DFT results

With r2SCAN+rVV10, we obtain for Au1 Ba4 Br2 Ir1 (P2/m, No. 10) an interband imaginary permittivity ε″ at 0.5 eV of 2.9, an interband imaginary permittivity ε″ at 0.75 eV of 4.0, an interband imaginary permittivity ε″ at 1 eV of 4.7, an interband imaginary permittivity ε″ at 1.25 eV of 3.6, an interband imaginary permittivity ε″ at 1.5 eV of 2.9 and an interband imaginary permittivity ε″ at 2 eV of 4.0.
Calculations on V2NiGa (P4/mmm) with r²SCAN yield an interband imaginary permittivity ε″ at 0.5 eV of 56, an interband imaginary permittivity ε″ at 0.75 eV of 31, an interband imaginary permittivity ε″ at 1 eV of 26, an interband imaginary permittivity ε″ at 1.25 eV of 24, an interband imaginary permittivity ε″ at 1.5 eV of 24 and an interband imaginary permittivity ε″ at 2 eV of 24.
With r²SCAN, we obtain for ordered Mg₀.₅Zn₂.₅Pd₂ (P4/mmm, No. 123) an interband imaginary permittivity ε″ at 0.5 eV of 69, an interband imaginary permittivity ε″ at 0.75 eV of 41, an interband imaginary permittivity ε″ at 1 eV of 44, an interband imaginary permittivity ε″ at 1.25 eV of 30, an interband imaginary permittivity ε″ at 1.5 eV of 19 and an interband imaginary permittivity ε″ at 2 eV of 11.
Calculations on Co7 Mg4 Sb6 (Im-3m, No. 229) with r²SCAN yield an interband imaginary permittivity ε″ at 3 eV of 13 and an interband imaginary permittivity ε″ at 5 eV of 9.7.
With r²SCAN, we obtain for Al4 Lu1 Ni1 (Cmcm, No. 63) an interband imaginary permittivity ε″ at 3 eV of 19 and an interband imaginary permittivity ε″ at 5 eV of 7.7.
Calculations on Mg4 Sr3 Y1 (P4/mmm, No. 123) with r²SCAN yield an interband imaginary permittivity ε″ at 0.5 eV of 75, an interband imaginary permittivity ε″ at 0.75 eV of 32, an interband imaginary permittivity ε″ at 1 eV of 17, an interband imaginary permittivity ε″ at 1.25 eV of 13, an interband imaginary permittivity ε″ at 1.5 eV of 10 and an interband imaginary permittivity ε″ at 2 eV of 10.
With r²SCAN, we obtain for Ag1 Ni3 O1 (Pm-3m, No. 221) an interband imaginary permittivity ε″ at 0.5 eV of 33, an interband imaginary permittivity ε″ at 0.75 eV of 24, an interband imaginary permittivity ε″ at 1 eV of 19, an interband imaginary permittivity ε″ at 1.25 eV of 15, an interband imaginary permittivity ε″ at 1.5 eV of 14 and an interband imaginary permittivity ε″ at 2 eV of 12.
Calculations on Ga3 Mg9 Sr1 (C2/m, No. 12) with r²SCAN yield an interband imaginary permittivity ε″ at 3 eV of 7.6 and an interband imaginary permittivity ε″ at 5 eV of 1.8.
With r²SCAN, we obtain for Nd1 Pd1 Sb2 (P4/nmm, No. 129) an interband imaginary permittivity ε″ at 0.5 eV of 94, an interband imaginary permittivity ε″ at 0.75 eV of 47, an interband imaginary permittivity ε″ at 1 eV of 34, an interband imaginary permittivity ε″ at 1.25 eV of 24, an interband imaginary permittivity ε″ at 1.5 eV of 15 and an interband imaginary permittivity ε″ at 2 eV of 9.8.
With r2SCAN+rVV10, we obtain for ordered YTe₀.₅S₀.₅ (R3m, No. 160) an interband imaginary permittivity ε″ at 0.5 eV of 43, an interband imaginary permittivity ε″ at 0.75 eV of 48, an interband imaginary permittivity ε″ at 1 eV of 30, an interband imaginary permittivity ε″ at 1.25 eV of 20, an interband imaginary permittivity ε″ at 1.5 eV of 15 and an interband imaginary permittivity ε″ at 2 eV of 13.
Calculations on Mg2ZrSn (P4/mmm) with r²SCAN yield an interband imaginary permittivity ε″ at 3 eV of 13 and an interband imaginary permittivity ε″ at 5 eV of 11.
With r²SCAN, we obtain for Nb5 W1 (Cmmm, No. 65) an interband imaginary permittivity ε″ at 3 eV of 20 and an interband imaginary permittivity ε″ at 5 eV of 25.
With r²SCAN, we obtain for Ni2 Sc2 Si3 (Cmcm, No. 63) an interband imaginary permittivity ε″ at 0.5 eV of 36, an interband imaginary permittivity ε″ at 0.75 eV of 27, an interband imaginary permittivity ε″ at 1 eV of 25, an interband imaginary permittivity ε″ at 1.25 eV of 25, an interband imaginary permittivity ε″ at 1.5 eV of 26 and an interband imaginary permittivity ε″ at 2 eV of 23.
With r²SCAN, we obtain for Ag6 Al1 Y2 (P-3m1, No. 164) an interband imaginary permittivity ε″ at 0.5 eV of 123, an interband imaginary permittivity ε″ at 0.75 eV of 63, an interband imaginary permittivity ε″ at 1 eV of 55, an interband imaginary permittivity ε″ at 1.25 eV of 33, an interband imaginary permittivity ε″ at 1.5 eV of 24 and an interband imaginary permittivity ε″ at 2 eV of 9.7.
With r²SCAN, we obtain for Au1 In1 Ni1 Sc1 (F-43m, No. 216) an interband imaginary permittivity ε″ at 0.5 eV of 75, an interband imaginary permittivity ε″ at 0.75 eV of 31, an interband imaginary permittivity ε″ at 1 eV of 32, an interband imaginary permittivity ε″ at 1.25 eV of 18, an interband imaginary permittivity ε″ at 1.5 eV of 14 and an interband imaginary permittivity ε″ at 2 eV of 10.
With r²SCAN, we obtain for Sc2 Se1 Si1 (Cmcm, No. 63) an interband imaginary permittivity ε″ at 0.5 eV of 32, an interband imaginary permittivity ε″ at 0.75 eV of 22, an interband imaginary permittivity ε″ at 1 eV of 16, an interband imaginary permittivity ε″ at 1.25 eV of 13, an interband imaginary permittivity ε″ at 1.5 eV of 12 and an interband imaginary permittivity ε″ at 2 eV of 12.